Crystal & Space group & Case & Method & Remark & Result \\
\hline
orthorhombic LiMgLa$_2$Rh$_2$Si$_4$ & C222, orthorhombic & - & HSE06 & - & enthalpy of formation -0.82 eV atom⁻¹ \\
hexagonal Mn$_3$Ga intermetallic & P6$_3$/mmc, hexagonal & (10-10) facet, 13.2 Å thick layer & PBEsol+DMFT & not the ground state & largest local d moment surviving at long times in the paramagnet 2.646 Bohr magnetons; largest instantaneous d-shell magnetic moment 3.095 Bohr magnetons \\
rhombohedral lutetium scandium aluminum oxide (Lu$_2$ScAlO$_6$) & R3, rhombohedral & O$_{i}$ (q = 0), periodic cell with 40 atoms & mBEEF & - & calculated largest energy gap near the Fermi level 4.323 eV; calculated energy separation between the highest filled and lowest empty states 4.323 eV \\
orthorhombic Ba$_2$MgBi$_2$ intermetallic & Cmc2$_1$, orthorhombic & (100) facet, 7.5 Å thick layer & HSE06 & - & calculated minimum direct band gap 0.536 eV \\
Au8Ag3Ga2 & Cmmm & - & HSE06 & - & calculated bandgap energy 0.00 eV \\
orthorhombic ordered Mg$_{0.5}$Hg$_{0.5}$Te & Pmn2$_1$, orthorhombic & - & GGA-PBEsol & - & m$_h$* (harmonic average over directions) 0.401 m_e; arithmetic mean of the Voigt and Reuss shear moduli 12.66 GPa; modulus of elasticity (Hill average) 34.24 GPa; ν (Hill average) 0.352; longitudinal wave velocity of the polycrystalline aggregate 3.073 km/s \\
tetragonal Hf$_2$Au$_3$ intermetallic & I4/mmm, tetragonal & (110) facet, 9.8 Å thick layer & GAM & doubtful: it includes the strain energy of another functional's geometry & specific surface energy 1.41 J m⁻² \\
SnGe11Si2 & Cm & neutral Ge vacancy (site 9 of 11), 42-atom cell, from the pure elements & SevenNet-0 (machine-learned potential) & doubtful & formation energy E$_f$ 1.05 eV \\